DFT-HSE06 run on Sb4Se3S3 [Pmc21], Te at the Sb position, Wyckoff 2b, (x, y, z) = (0.5, 0.21, 0.62) finished: E(1+/1−) - E_VBM = 1.12 eV, E_CBM - E(1+/1−) = 0.38 eV
DFT-HSE06 run on AgZnGaTe3 [Cm], interstitial H finished: E(1+/1−) - E_VBM = 0.62 eV, E_CBM - E(1+/1−) = 0.36 eV